Simulation summary

CH2CHC(O)CHCCHC(ads) → CHCHC(O)CHCCHC(ads) + H(ads) on the Ni(111) surface by harmonic transition-state theory on r²SCAN+rVV10//rev-vdW-DF2 (remark: the same calculation in rev-vdW-DF2 missed its lab check on barriers) -> log10 of the forward rate constant in s⁻¹ (200 °C) 3.8, log10 of the forward rate constant in s⁻¹ (300 °C) 5.4, log10 of the forward rate constant in s⁻¹ (400 °C) 6.6, log10 of the backward rate constant in s⁻¹ (300 °C, per site at unit coverages) 5.6